Simulation summary

amorphous InGaZnO4 of low density (5.53 g/cm³), O atom (bonded to 2 In, 1 Ga and 1 Zn; 3.34 Å from the defect) at interstitial H (charge -1; as a hydroxyl; nearest metals In at 2.6 Å, Ga at 2.6 Å, Ga at 3.1 Å, In at 3.3 Å and Ga at 3.4 Å) by HSE06 on r2SCAN geometries (remark: such values missed their lab check; a learned potential made the glass; metals trap two of the electrons, and in HSE06 such forms are almost never as stable as charge +1; the sign means little, as η is near 1) → ¹⁷O NMR quadrupolar coupling parameter C_Q 2.75 MHz